DFT results

gaseous SnFBr, name: bromofluorotin | binary-encounter-Bethe (BEB) theory on Hartree-Fock orbitals with an ωB97M-V threshold (remark: not checked against measurements) | total electron impact ionisation cross-section at 12 eV 0.444 Å² | total electron impact ionisation cross-section at 15 eV 1.73 Å² | total electron impact ionisation cross-section at 20 eV 3.79 Å² | total electron impact ionisation cross-section at 30 eV 6.38 Å² | total electron impact ionisation cross-section at 50 eV 8.20 Å² | total electron impact ionisation cross-section at 70 eV 8.44 Å²